{"formula": "4H-SiC", "sg": "P63mc", "case": "Ta on Si's site, 4H polytype, charge -1, spin 1, on the quasi-cubic site of Si, about C3v symmetry, nucleus: C with 3 Si at 1.86 Å and 1 Ta at 2.21 Å, 2.21 Å from the atom with the most spin", "xc": "r²SCAN on HSE06 geometries", "remark": "in a test radical the isotropic part was over 25% off the all-electron value", "carbon-13 contact hyperfine coupling [MHz]": -9.14, "axial component b of the carbon-13 hyperfine tensor (A∥ = a + 2b) [MHz]": -0.06}
{"formula": "pristine (110) facet of rutile-type TiO2", "case": "O atom (in ClMoO2; bonded to Mo) of reacted MoO2Cl2 (split into ClMoO2 (on O and Ti) and Cl (on Ti)), coverage 0.87 per nm²", "xc": "HSE06 ΔSCF on r²SCAN+rVV10 geometries", "remark": "not checked against measurements; other products may be lower", "ΔBE(O 1s) vs. O bonded to Mo in MoO2Cl2(g) [eV]": -1.15}